First-principles data

binary-encounter-Bethe (BEB) theory on Hartree-Fock orbitals with an ωB97M-V threshold predicts that gaseous CoO2 (name: cobalt dioxide) (remark: not checked against measurements; its ionization threshold is unsure; Hartree-Fock's electronic state may differ from DFT's; a ground state's spin is unsure; spin-contaminated) has a 12 eV total electron ionisation (EI) cross-section of 0.0431 Å², a 15 eV total electron ionisation (EI) cross-section of 0.309 Å², a 20 eV total electron ionisation (EI) cross-section of 1.21 Å², a 30 eV total electron ionisation (EI) cross-section of 2.75 Å², a 50 eV total electron ionisation (EI) cross-section of 4.38 Å² and a 70 eV total electron ionisation (EI) cross-section of 5.04 Å². r2SCAN+rVV10 gives one Bi atom on free-standing monolayer 1H-MoS2 with two neighbouring S vacancies in the upper face (at the transition state for passing through) a z coordinate relative to the sheet's mid-plane of -1.27 Å, an electrons lost by Bi according to Bader charge analysis of 0.73 e, a Hirshfeld magnetic moment of Bi of 0.11 μB, a spin moment of the whole cell (N↑ − N↓) of 1 μB, a shortest Bi–S interatomic distance of 2.47 Å and a shortest Bi–Mo interatomic distance of 2.69 Å. RPBE//r2SCAN+rVV10 predicts that the reaction Cu(CH3COO)* → Cu(CH3COO)(g) at the added Cu atom (originally bonded to 3 Cu) on Cu(111) with an adatom (1.37 nm² slab cell) (remark: not checked against measurements) has an energy cost of releasing the etch product from the surface into the gas phase of 1.96 eV. HSE06-D3(BJ) on r2SCAN+rVV10 geometries predicts that a 7-layer stack of BN in Ab Bc Ca Ab Bc Ca Ab stacking (registry given bottom first, anions in caps) (remark: not checked against measurements) has an electrostatic potential difference (vacuum above minus vacuum below) of 701.5 mV and an out-of-plane 2D polarization (positive upward) of 6.211 pC/m. DFT (r2SCAN) gives an O atom (bonded to 1 In, 1 Ga and 1 Zn; 3.10 Å from the defect) at an O vacancy holding one H (charge -1; as H on metal; the missing O was bonded to 2 In and 1 Zn; nearest metals In at 1.8 Å, In at 1.8 Å, Zn at 2.0 Å, Ga at 3.0 Å and Ga at 3.4 Å) in amorphous InGaZnO4 quenched at 3 K/ps (remark: such values missed their lab check; a learned potential made the glass; metals trap two of the electrons, and in HSE06 such forms are almost never as stable as charge +1) a ¹⁷O NMR quadrupolar coupling parameter C_Q of 4.06 MHz and an EFG asymmetry parameter η of 0.73. PBEsol ΔSCF on r2SCAN+rVV10 geometries predicts that a Hf atom (in Cl2HHfO; bonded to O and 2 Cl, and to 3 O of the surface) of the adsorbed product of the step O-HfCl3* + H2O → O-HfCl2(OH)* + HCl (earlier: HfCl4 binds at O-H and loses Cl as HCl) on hydroxylated (0001) surface of α-Al2O3 with a bridging OH density of 15.3 nm⁻² (adsorbate coverage of 0.73 per nm²) (remark: not checked against measurements; the product may have lower forms; less sure for a transition metal in a compound) has a Hf 4f7/2 BE shift from Hf with 4 bonded Cl neighbors in HfCl4 vapor of -3.38 eV. DFT (r2SCAN) predicts that O-vacancy defect near the interface of an amorphous SiO2 film on amorphous InGaZnO4 (model #2) (distance to interface 1 = 6.6 Å, in a-InGaZnO4, nearest neighbors 3 × Ga, 1 × In) (remark: one site in one model; the glass itself may hold the carrier; a nearby site is lower; a lower state of another sort isn't counted; a lower structure may be missing; the same calculation in HSE06 missed its lab check) has an ε(+2/0) − E_VBM, a-InGaZnO4 of 1.39 eV. r2SCAN+rVV10 gives the (010) 180° DW in polar Pca21-phase Hf0.75Zr0.25O2 (with the tetragonal pattern reversed and the polar layers in register, which is locally Pbca, cations ordered with one Zr in each 12-atom cell) (remark: not checked against measurements) a calculated band gap (of a single domain, on the supercell's k-mesh) of 4.7 eV, a calculated band gap (with the walls, on the supercell's k-mesh) of 4.7 eV, a ΔE_VBM relative to a single domain of -0.01 eV and a conduction band edge relative to a single domain's of -0.05 eV.